Sb4As2S3 in C2/m by PBEsol -> near-Fermi-level density of states (DOS, window half-width ≈ 0.4 eV) 0.194 states/eV per atom
WPdNi4 in F-43m by rVV10 -> near-Fermi-level density of states (DOS, window half-width ≈ 0.4 eV) 0.904 states/eV per atom
TaWSe3Te in P3m1 by TM -> near-Fermi-level density of states (DOS, window half-width ≈ 0.4 eV) 0.416 states/eV per atom
MnPt₈ in #139 by LDA -> near-Fermi-level density of states (DOS, window half-width ≈ 0.4 eV) 1.214 states/eV per atom, spin polarisation of the electronic states near the Fermi level 24.01 %, maximum spin magnetic moment on a single atom 3.467 Bohr magnetons
Pt₃Sn₂ in #63, neutral Hᵢ defect, 30-atom cell by PBEsol -> near-Fermi-level density of states (DOS, window half-width ≈ 0.4 eV) 0.366 states/eV per atom
ordered MoReS₃.₅Se₀.₅ in #6, neutral Vac(S) defect (site 1 of 7), 24-atom cell by rev-vdW-DF2 -> near-Fermi-level density of states (DOS, window half-width ≈ 0.4 eV) 0.373 states/eV per atom
TaCr₂ in #227, Nb(Cr) defect, 1 in 16 by optB86b-vdW -> near-Fermi-level density of states (DOS, window half-width ≈ 0.4 eV) 1.009 states/eV per atom
CuZr₂Sb₃ in #115 by rSCAN -> near-Fermi-level density of states (DOS, window half-width ≈ 0.4 eV) 0.505 states/eV per atom
NbSe2 in P63/mmc, Bi substituting for Nb (site 2 of 2), 1 in 12 by optB86b-vdW -> near-Fermi-level density of states (DOS, window half-width ≈ 0.4 eV) 0.584 states/eV per atom
Cu₅Si₂S₇ in #1, Ni(Cu) defect (site 3 of 3), 1 in 10 by HSE06 -> near-Fermi-level density of states (DOS, window half-width ≈ 0.4 eV) 0.202 states/eV per atom, spin polarisation of the electronic states near the Fermi level -24.30 %, total spin moment ms of the cell 2.993 Bohr magnetons, maximum spin magnetic moment on a single atom 1.571 Bohr magnetons
Y₂PdGe₂ in #127, neutral Pd(Y) defect, 30-atom cell by rev-vdW-DF2 -> near-Fermi-level density of states (DOS, window half-width ≈ 0.4 eV) 0.561 states/eV per atom
Hf₂GaC in #160, neutral Ga(C) defect, 28-atom cell by r²SCAN -> near-Fermi-level density of states (DOS, window half-width ≈ 0.4 eV) 0.381 states/eV per atom